Calculated properties

A Hf atom (bonded to 4 N, and to O and N of the surface) of intact adsorbed Hf(NMe2)4 on aminated monoclinic HfO2(001), with 3.8 bridging NH2 and 3.8 bridging OH per nm² (coverage 0.95 per nm²) was studied in HSE06 ΔSCF on r2SCAN+rVV10 geometries (remark: its lab check passed, but had no case like this; the surface is metastable, as it has a lower form; its calibration, in a metal, may not carry over; at best metastable, as a reacted form is lower; less sure for a transition metal in a compound), where its EB(Hf 4f7/2) (adsorbate-free surface E_vac = 0, calibrated to one experimental line) equals 19.90 eV.